DFT results

| formula | symmetry | case | functional | remark | result |
|---|---|---|---|---|---|
| titanium nitride (TiN) | Fm-3m | (111) slab, N atom 2.18 Å beneath the outermost atom on one side of a stepped slab, thickness 17.1 Å, in-plane cell 5.98 Å × 5.98 Å, cell angle 60° | DFT (r2SCAN) | r2SCAN probably overstates the clean faces' magnetism | partial charge from Bader analysis -1.67 e; shortest N-Ti interatomic distance 1.974 Å |
| polar Pca2_1 Hf0.5Zr0.5O2(111) slab between the (0001) faces of two ruthenium electrodes shorted together | - | 6 cation planes thick, ordered alloy, hcp Ru strained to fit the film, abrupt single-domain model, polarization counted from cubic fluorite, with 1/2 F added for each outermost cation at its top interface, polarized away from the top interface, at the interface that the polarization points toward | r2SCAN+rVV10 | not checked against measurements | distance between the film's outermost cation plane and the first electrode plane 2.80 Å; buckling Δz of the first electrode plane 0.16 Å; net charge of the nearer electrode half by Bader partitioning, normalised to interface area -0.78 e/nm²; average Bader charge of the film's outermost O atoms -1.27 e; greatest out-of-plane protrusion of the film's O atoms past its interfacial cation layer 0.79 Å |
| a-HfO2 | - | one H2O molecule, min.-energy site, 1 cell, d(center–nearest atom) = 2.21 Å in pristine glass, min. contact d(H···O) = 1.47 Å | PBE0-D3(BJ) on r2SCAN+rVV10 geometries | not checked against measurements; a learned potential made the glass; bonds of the glass change; for the intact gas, which may also react with the glass | solution energy (relative to the free gas, negative if bound) -0.50 eV |
| the gas-phase dissociative ionization e⁻ + SiMeEt → SiMe⁺ + C2H5 + 2 e⁻ | - | - | CCSD(T)//ωB97X-D3(BJ) | not checked against measurements | thermochemical threshold E_th(0 K) 10.00 eV |
| alpha-quartz SiO2 | P3221 | vacancy of O next to a vacancy of O, charge +1, spin 1/2, about C1 symmetry, nucleus: Si with 3 O at 1.62 to 1.64 Å and 1 Si at 2.41 Å, 2.41 Å from the atom with the most spin | PBEsol on HSE06 geometries | this charge is never the stable one; the isotropic part lacks core polarization | ²⁹Si isotropic hyperfine coupling constant -290 MHz; anisotropic HF interaction constant b for ²⁹Si (defined by A∥ = a + 2b) -12.9 MHz |
| amorphous InGaZnO4 quenched at 270 K/ps | - | H on metal at an O vacancy holding one H (charge +1) | LAK on r2SCAN geometries | such values missed their lab check, which had only other elements; a learned potential made the glass; some sites include a lasting rearrangement of the glass | size of the quadrupole coupling C_Q of ²H (mean over the 5 sites where it's bonded to 1 In and 1 Ga) 0.064 MHz; size of the quadrupole coupling C_Q of ²H (mean over the 3 sites where it's bonded to 1 In and 1 Zn) 0.064 MHz |
| insertion SiBr4(g) + SiCl2(g) → SiBr3SiBrCl2(g) | - | - | PW6B95-D3(BJ)//ωB97X-D3(BJ) | - | enthalpy of reaction at 298 K -152.1 kJ/mol |
| isolated slab with 8 metal-atom layers built from bulk P21/c ZrO2 in the (011) orientation | - | O adatoms bound as peroxide, 1 per 38 Å² on each surface | r2SCAN+rVV10 | not checked against measurements | ⟨d_M–O⟩ for surface μ_2-O 1.97 Å; average Bader charge of surface O_2c -1.20 e; ⟨d_M–O⟩ for surface μ_3-O 2.12 Å; average Bader charge of surface O_3c -1.32 e; mean bond length of peroxide O bound to 2 cations (at the surface) 2.25 Å; mean Bader charge of peroxide O bound to 2 cations (at the surface) -0.64 e |
| SiHBr3* → SiBr3* + H* on the Si-terminated tetragonal WSi2(112) surface | - | - | RPBE//rev-vdW-DF2 | the reactant is unbound in this method, so this means little | activation energy from the adsorbed reactant 0.52 eV |
| a-In-Ga-O (In:Ga = 1:1) containing an O_i defect | - | at a site where it rests at charge 0 as a peroxide ion, with O bonded to Ga at 1.93 Å, and O bonded to Ga at 1.87 Å, Ga at 1.91 Å | DFT (r2SCAN) | a learned potential made the glass; not checked against measurements, and a related check on crystals missed; a single hole may be bound too weakly; one site in one model | correlation energy U -0.02 eV |
| Si(100)-(2×1), with one OH and one H on each dimer, and every OH on the same side of the row, then modified (OH replaced by F: 1.7 per nm²) | - | recoil ejection of F from the surface, kick along the outward normal to the F atom, which has 1 F-Si bond to the surface and lies 0.66 Å below the highest atom, 1.18 nm² cell at 0 K | HSE06 on r2SCAN geometries | the same calculation in r2SCAN missed its lab check on differences between elements' cohesive energies | ΔE for removal of neutral F to infinity (all atoms frozen) 5.69 eV |
| single O vacancy in the near-interface region of an amorphous Al2O3/(-201)-oriented β-Ga2O3 structure | - | 1.4 Å into the amorphous Al2O3 from interface 1, total charge +1, reaction: H in the O vacancy → the vacancy + H on a nearby anion | r2SCAN + transition-state theory with a kT/h prefactor | one path at one site in one model; the products have a lower arrangement; not checked against measurements | log10 of the ZPE-corrected reverse rate constant in s⁻¹ at 125 °C 4.9; log10 of the ZPE-corrected reverse rate constant in s⁻¹ at 400 °C 8.4 |